Calculated properties

compound & symmetry & theory & remark & result \\
\hline
Fr₂TlRhF₆ & Fm3̄m, #225 & r2SCAN & - & mean Bader basin volume (Fr) 37.8 Å³; mean Bader basin volume (Tl) 26.0 Å³; mean Bader basin volume (Rh) 11.9 Å³; mean Bader basin volume (F) 14.7 Å³ \\
Mg₂AgAu₉ & P4/mmm, #123 & r2SCAN & - & states at the Fermi level per eV per atom of its element (Ag 4d) 0.030; states at the Fermi level per eV per atom of its element (Au 5d) 0.088 \\
Li₂AgNpO₆ & C2/m, #12 & r2SCAN shifted to the HSE06 gap & Its Ag is formally divalent, but has no moment here. Opposed spins weren't tried, and may lie lower and have a far wider gap, so this state and its values may be false & refractive index at long wavelengths 2.40; electronic permittivity 5.74; refractive index at 589 nm 2.74; birefringence at long wavelengths 0.393; birefringence at 589 nm 0.674; onset of direct absorption at 1 per μm 2.01 eV \\
BiSF & Pnma, #62 & r2SCAN+rVV10 & - & shear modulus 36.6 GPa; Young's modulus 88.5 GPa; Poisson ratio 0.21; density 7.71 g/cm³; hydrostatic bulk modulus 44.6 GPa; universal anisotropy index 1.1 \\
LiCeZrN3 & P21/m & r2SCAN & - & electrons per atom (filled shells, Ce 5d) 1.7; band centre from the valence band top (filled shells, Ce 5d) -2.40 eV; electrons per atom (filled shells, Ce 4f) 0.9; band centre from the valence band top (filled shells, Ce 4f) -1.04 eV; electrons per atom (filled shells, Zr 4d) 2.2; band centre from the valence band top (filled shells, Zr 4d) -2.40 eV \\
BaSr₆Mg & Amm2, #38 & r2SCAN & metallic, and in good metals electrons carry most of the heat & bulk over shear modulus 2.27; longitudinal sound speed 2.66 km/s; transverse sound speed 1.40 km/s; mean sound speed 1.57 km/s; Debye temperature 125 K; minimum lattice thermal conductivity 0.22 W/(m K) \\
Ba2CrZrO6 & I4/mmm & r2SCAN+U & - & electrons per atom (filled shells, Ba 5p) 5.9; band centre from the valence band top (filled shells, Ba 5p) -10.53 eV; electrons per atom (filled shells, Cr 3d) 3.9; band centre from the valence band top (filled shells, Cr 3d) -2.95 eV; electrons per atom (filled shells, Zr 4d) 1.9; band centre from the valence band top (filled shells, Zr 4d) -3.21 eV \\
Na₄U₃NpN₈ & R3̄m, #166 & r2SCAN & - & hole mass (in the ab plane) 7.2 m_e; hole mass (along c) 10 m_e \\